HSE06 gives gadolinium replacing zirconium in ordered Hf0.5Zr0.5O2 (Cmmm) (remark: a lower state may be missing; a further charge may be stable; not checked against measurements) a highest stable charge of 1 e and a lowest stable charge of -1 e.
LAK ΔSCF on r2SCAN geometries gives an O atom (neighbours Ga at 1.79 Å (which has 4 O), Ga at 1.80 Å (4 O); 2.17 Å from the defect) at an O vacancy holding one H (charge +1; as H on metal; the missing O was bonded to 2 In and 1 Ga; nearest metals In at 1.9 Å, In at 2.1 Å, Ga at 2.6 Å, Ga at 3.1 Å and Ga at 3.3 Å) in non-crystalline In-Ga oxide of metal composition In:Ga = 2:1 (remark: not checked against measurements; a learned potential made the glass; without the cell's charged background, about 0.2 eV higher per unit of positive charge) a core-level O 1s binding-energy shift (relative to its element's mean in the defect-free film) of -0.59 eV.
r2SCAN + T-matrix and Boltzmann transport predicts that interstitial oxygen in gallium phosphide GaP (defects of charge -2 at 1×10²⁰ cm⁻³, 300 K, single-mode relaxation time approximation, no scattering by free electrons or holes) (remark: this method missed its lab check on dopants that give free carriers; the defect's scattering is probably a little low) has a phonon frequency (below which 50% of the heat is carried) of 1.4 THz and a phonon mean free path (below which 50% of the heat is carried) of 640 nm.
LAK on r2SCAN geometries gives an O atom (bonded to 3 In at 2.06 to 2.11 Å) in amorphous InGaZnO_x (In/Ga/Zn molar ratio 2/2/1) (defect-free, melt-quenched sample 7) (remark: such values missed their lab check; a learned potential made the glass) a quadrupole coupling C_Q of ¹⁷O of 3.95 MHz.
rev-vdW-DF2 gives the reaction Al(CH3CH(CH2)CH3)2(iPr-amd)* → Al(CH3CH(CH2)CH3)2* + iPr-amd* on Al/Co-terminated CoAl(110) (iPr-amd: N,N'-diisopropylacetamidinate) a Al-N distance in the transition state (breaking bond) of 2.48 Å, a magnitude of the transition state's imaginary frequency (rigid slab) of 72 cm-1, a net Bader charge on the adsorbate in the transition state of -0.29 e and a zero-point correction to the forward barrier of 0.04 eV.
PBE0-D3(BJ) gives the gas-phase reaction InMe2(OiPr) + NH3 → InMe2(NH2) + iPrOH (remark: not checked against measurements) a reaction enthalpy at 298 K of 25.2 kJ/mol and a reaction entropy at 298 K and 1 bar of 28 J/(mol K).
rev-vdW-DF2//r2SCAN+rVV10 predicts that WF6 adsorbed on hydroxylated bixbyite In2O3(111), with 3.4 bridging OH per nm² (coverage 0.56 per nm², reacted: split into WF5 (on O) and F (on In), 1 W-F bond opened) (remark: not checked against measurements; other products may be lower) has a reactive adsorption energy from the gas (negative if exothermic) of -2.03 eV.
PBEsol predicts that interstitial boron in magnesium oxide MgO (q = +3) has a distance from B to O (the 4 nearest O) of 1.50 Å, a stretching force constant between B and O (the 4 nearest O) of 7.9 eV/Å², a distance from B to Mg (the 4 nearest Mg) of 2.17 Å and a stretching force constant between B and Mg (the 4 nearest Mg) of 8.3 eV/Å².
rev-vdW-DF2 on r2SCAN+rVV10 geometries gives one Ne atom in low-density amorphous SiO2 (site of lowest insertion energy in one supercell, nearest atom of the unperturbed glass 3 Å from its center, tightest contact Ne–O 3.01 Å) (remark: not checked against measurements; the glass is a bond-switching model) a solution energy (from the free gas, negative if bound) of -0.09 eV.
r2SCAN gives an O atom (bonded to 1 In, 2 Ga and 1 Zn; 3.68 Å from the defect) at interstitial H (charge -1; as a hydroxyl; nearest metals Zn at 2.4 Å, Zn at 2.5 Å, Ga at 2.5 Å, Ga at 2.5 Å and In at 2.8 Å) in amorphous InGaZnO4 (a-InGaZnO4) (remark: such values missed their lab check; a learned potential made the glass; metals trap two of the electrons, and in HSE06 such forms are almost never as stable as charge +1; the sign means little, as η is near 1) a quadrupole coupling C_Q of ¹⁷O of -2.62 MHz and a field-gradient asymmetry η of 0.97.
r2SCAN+rVV10//rev-vdW-DF2 predicts that Ta(CH3)2Cl adsorbed on Si-terminated TaSi2(10-12) (remark: the same calculation in rev-vdW-DF2 missed its lab check; the surface itself rearranges) has a formation energy (against Ta(s), CH4(g), HCl(g) and H2(g)) of -0.85 eV.
r2SCAN+rVV10 gives the reaction O-H* + Hf(NEtMe)4 → O-Hf(NEtMe)3* + HNEtMe (Hf(NEtMe)4 = tetrakis(ethylmethylamido)hafnium) at a full inhibitor layer of acetylacetone (enol) (bound by Hacac + OH* → C5H7O2* + H2O; 3.3 per nm²), less one molecule per cell, on amorphous HfO2 with 6.7 OH per nm² (1.19 nm² cell) (remark: one patch of a glass that a learned potential made) a reacting H-N distance at the transition state of 1.02 Å, a reacting Hf-O distance at the transition state of 2.66 Å, a reacting O-H distance at the transition state of 1.81 Å and a reacting Hf-N distance at the transition state of 2.42 Å.
LAK + Boltzmann transport with a constant mean free path gives the Zr-Rh-Ga compound ZrRhGa (P-62m) (DFT-r2SCAN optimised crystal structure) (remark: not checked against measurements) a transverse orbital magnetoresistance Δρ/ρ (averaged over three axes, with field times mean free path at 100 T nm) of 1.3 %, a transverse orbital magnetoresistance Δρ/ρ (averaged over three axes, with field times mean free path at 1000 T nm) of 40 %, a longitudinal orbital magnetoresistance Δρ/ρ (averaged over three axes, with field times mean free path at 100 T nm) of 0.47 % and a longitudinal orbital magnetoresistance Δρ/ρ (averaged over three axes, with field times mean free path at 1000 T nm) of 11 %.
B2GP-PLYP-D3(BJ)//ωB97X-D3(BJ) predicts that gaseous GaMe2(PH3) (name: dimethyl(phosphine)gallium) (remark: not checked against measurements) has a vertical ionization energy of 6.03 eV, an adiabatic ionization energy of 5.14 eV, a vertical electron affinity of 0.26 eV, an adiabatic electron affinity of 0.75 eV and an anion vertical detachment energy of 1.21 eV.
r2SCAN-D4/SMD//B3LYP-D4 gives Ge–H bond scission by HF2⁻(aq) in the GeH2(GeH3)-H cluster model of germanium (3 additional explicit water molecules, 1 M etchant, direct pathway without adduct formation) (remark: this method missed its lab check) a Gibbs energy of the reactant complex relative to the separated reactants (25 °C) of 29.3 kJ/mol, a Gibbs energy of the transition state relative to the separated reactants (Ge-F forms, Ge-H breaks and H transfer, 25 °C) of 119.8 kJ/mol and a Gibbs energy of the product complex relative to the separated reactants (25 °C) of 19.6 kJ/mol.
optB88-vdW//r2SCAN+rVV10 predicts that the reaction [C4H10O3Si]H* + MoO2Cl2 → [C4H10O3Si]MoO2Cl* + HCl at a full inhibitor layer of butyltrihydroxysilane (bound by Si(nBu)(OH)3 + NH2* → SiC4H11O3* + NH3; 3.4 per nm²), less one molecule per cell, on amorphous Si3N4 film surface with NH2 and NH site densities of 4.3 and 4.3 nm⁻², respectively (cell footprint 1.16 nm²) (remark: not checked against measurements; its edge-sharing tetrahedra may be unusually reactive; one patch of a glass that a learned potential made; the reference layer relaxed to a lower form; the slab has a lower form) has a transition-state energy (relative to the separated reactants) of -0.27 eV, an activation barrier (from the adsorbed state) of 1.08 eV, a reaction energy (from the separated reactants to the adsorbed products) of -0.48 eV and a reaction energy (from the separated reactants to the separated products) of -0.38 eV.